Computed values

Q: What does DFT (r2SCAN) give for the (100) triclinic W₆OsHfSr₂₄N₃₂ surface in P1?
A: The surface energy is 0.76 J/m².

Q: What does r2SCAN+rVV10 give for triclinic AgNaP₆O₁₆ in P1?
A: The density is 3.17 g/cm³, the energy above competing phases is 14 meV/atom and the cohesive energy is 5.06 eV/atom.

Task: estimate the DFT (r2SCAN) result for Pd9Be7Al2 in Cmmm.
Answer: volume 11.9 Å³ per atom

Task: estimate the DFT (r2SCAN) result for monoclinic CuNiY₃Lu₃Ge₄ in P2/c.
Answer: bulk modulus 85 GPa